## adsorbate-free CoSi$_2$(111) cut to expose an intact Si-Co-Si sandwich layer, Co atom (in C2CoNO3; bonded to N and 2 C, and to Si and Co of the surface) of reacted Co(CO)3(NO) (split into C2CoNO3 (on Co and Si) and CO (on Co)), at a coverage of 0.91/nm²
PBEsol ΔSCF on r2SCAN+rVV10 geometries results
remark: its lab check passed, but had no case like this; its calibration, in a metal, may not carry over; other products may be lower; less sure for a transition metal in a compound
core-level Co 2p3/2 binding energy (from the Fermi level, calibrated to one measured line): 779.94 eV

## the aqueous oxidation of the Si-Si bond of Si(SiH3)2F-SiH3 (a cluster model of silicon) by HO2⁻, 3 further explicit waters, etchant at 1 mol/L, multistep oxidation
PBE0-D3(BJ)/SMD//B3LYP-D4 results
remark: this method missed its lab check; the change with temperature is unreliable; rough, as its top isn't a saddle
log10 of the Eyring rate per bond in s⁻¹ (80 °C, 1 mol/L of etchant): 7.0

## cubic Mo$_3$Si (molybdenum silicide) (#223), point defect $\mathrm{F_{i}}$, another low-lying interstitial site, fluorine adjacent to 1 silicon and 3 molybdenum atoms, 1.35 Å from the nearest silicon position in the perfect crystal
r²SCAN results
shortest F-Si distance: 1.76 Å
shortest F-Mo distance: 2.15 Å

## pair of neutral N and Cd atoms in vacuum, lowest-energy state found, separate α and β spatial orbitals
scalar-relativistic r2SCAN results
net number of unpaired spins (1 Å apart): 1
net number of unpaired spins (1.1 Å apart): 1
net number of unpaired spins (1.2 Å apart): 1
net number of unpaired spins (1.3 Å apart): 1
net number of unpaired spins (1.4 Å apart): 1
net number of unpaired spins (1.5 Å apart): 1

## (10$\bar{1}$0)-oriented 180° domain wall in Ga$_{0.667}$In$_{0.333}$N with the wurtzite structure, zigzag inversion domain boundary (IDB*), single random configuration of 216 sites
r2SCAN+rVV10 results
remark: not checked against measurements
wall energy: 288 mJ/m²
mean barrier for the wall to move one step, held flat: 543 mJ/m²

## a-InGaZnO (In:Ga:Zn = 3:1:2), Zn atom (bonded to 4 O; 2.29 Å from the defect) at an O vacancy holding one H (charge -1; as H on metal; the missing O was bonded to 3 In and 1 Zn; nearest metals In at 1.7 Å, In at 2.1 Å, In at 2.5 Å, In at 2.7 Å and Zn at 3.7 Å)
HSE06 on r2SCAN geometries results
remark: such values missed their lab check; a learned potential made the glass; it may ionize in a larger cell; metals trap two of the electrons, and in HSE06 such forms are almost never as stable as charge +1
quadrupole coupling C_Q of ⁶⁷Zn: -23.2 MHz

## wurtzite AlN with B on 8.33% of the cation sites, (0001) film at +2% biaxial strain, one quasi-random Al44B4N48 cell, uniform polarization reversal through the layered hexagonal structure
DFT-LDA results
remark: the same calculation in r2SCAN+rVV10 missed its lab check; real films switch at far lower fields
intrinsic coercive field from the path's steepest slope (forward): 27.4 MV/cm
intrinsic coercive field from the path's steepest slope (backward): 27.5 MV/cm

## scission of surface-bound CH$_3$C(C)CHC(C)CH$_3$ into surface-bound CH$_3$C(C)CHCCH$_3$ and a carbon adatom on Ru(0001)
rev-vdW-DF2 results
remark: this method missed its lab check
activation barrier from the adsorbed reactant: 1.65 eV

## reduced-density amorphous InGaZnO$_4$ (ρ = 4.75 g cm⁻³), In atom (bonded to 5 O at 2.09 to 2.19 Å), no defects, quench #4
LAK on r2SCAN geometries results
remark: such values missed their lab check, which had only other elements; a learned potential made the glass; the sign means little, as η is near 1
quadrupole coupling C_Q of ¹¹⁵In: 224 MHz

## the gas-phase dissociation nPrOH → CH3CH2CH2O + H, parent molecule: 1-propanol
B2GP-PLYP-D3(BJ)//ωB97X-D3(BJ) results
remark: not checked against measurements
bond dissociation energy at 0 K: 4.32 eV

## 2H-WSe$_2$, point defect $\mathrm{Cl_{Se}}$
HSE results
distance from the Cl atom to its nearest neighbour, W (charge 0): 2.47 Å
displacement of the Cl atom from the lattice site (charge 0): 0.09 Å

## hfac ligand loss from Rh(hfac)(CO)$_2$* to give Rh(CO)$_2$* and hfac* on Rh(111), hfac: hexafluoroacetylacetonate
r2SCAN+rVV10//rev-vdW-DF2 results
remark: this method puts whole depositions too far uphill; the slab's lower magnetic state isn't used
reaction energy (each species adsorbed separately): 0.09 eV